DFT results

Task: estimate the LDA on r2SCAN+rVV10 geometries result for an unsupported 6-cation-layer (100) slab cleaved from ferroelectric o-ZrO₂ (Pca21) (polar axis c, 1×2 cell, bare, doped with 2 Gd for Zr and 1 O vacancy per 51 Å² cell, dopants in the outermost cation layer) (remark: not checked against measurements; the doped film is only metastable).
Answer: solution energy (taking up bixbyite Gd2O3 and giving off monoclinic ZrO2) -0.034 eV per Gd and change on doping in the vacuum-level step (face near the dopants minus far face) -0.74 eV

Q: What does LDA on r2SCAN+rVV10 geometries give for a freestanding (101)-oriented tetragonal Hf₀.₅Zr₀.₅O₂ (P42/nmc) thin film with a thickness of 6 cation layers (indexed on a 3.6 × 3.6 × 5.2 Å cell, Hf and Zr in alternate planes, bare, doped with 2 Gd for Hf and 1 O vacancy per 45 Å² cell, dopants in the outermost cation layer) (remark: not checked against measurements; the doped film is only metastable)?
A: The solution energy (taking up bixbyite Gd2O3 and giving off monoclinic HfO2) is -0.950 eV per Gd and the change on doping in the vacuum-level step (face near the dopants minus far face) is -0.17 eV.

Task: estimate the r2SCAN on r2SCAN+rVV10 geometries result for an unsupported 6-cation-layer (100) slab cleaved from ferroelectric o-HfO₂ (Pca21) (polar axis c, 1×2 cell, bare, doped with 2 Gd for Hf and 1 O vacancy per 51 Å² cell, dopants in the second cation layer) (remark: not checked against measurements).
Answer: solution energy (taking up bixbyite Gd2O3 and giving off monoclinic HfO2) 0.582 eV per Gd and change on doping in the vacuum-level step (face near the dopants minus far face) -0.55 eV